Computed values

RPA@r2SCAN predicts that CaAgAs in P-6m2 has an E − E(P63mc) of 97.70 meV atom⁻¹.
PBEsol gives In5GaP4Sb2 in Cm (biaxially strained by +0.8% in the (001) plane) a strain energy of 1.012 meV atom⁻¹ and an average in-plane stress (tensile positive) of 0.760 GPa.